{"compound": "hexagonal La2O3", "system": "pair made of substitutional fluorine on the oxygen site and an oxygen monovacancy (F_O–V_O), charge -3, spin 1, on the O site with 6 La at a mean 2.73 Å and the O site with 4 La at a mean 2.39 Å, about C1 symmetry, nucleus: La with 6 O at 2.41 to 2.94 Å, 3.71 Å from the atom with the most spin", "method": "DD-PBE0 on HSE06 geometries", "remark": "hardly checked against measurements for such a metal; the ground state is unsure; the orbital term is left out, and may be large; the isotropic part lacks core polarization", "¹³⁹La Fermi contact hyperfine coupling [MHz]": -12.8, "b(¹³⁹La) (A∥ = a_iso + 2b) [MHz]": -3.36}